Simulation summary

r2SCAN predicts that tetragonal perovskite SrZrO3 has a calculated energy gap of 4.3 eV.
SCAN gives cubic Ca3 O4 Zn1 (space group Pm-3m) a calculated energy gap of 1.6 eV.
PBEsol predicts that trigonal S1 Se1 Zn2 (space group P3m1) (+1.5% biaxial strain parallel to (0001)) has a calculated energy gap of 1.5 eV.
PBE0 predicts that ScBiO2Te (space group I4mm) has a calculated energy gap of 1.8 eV.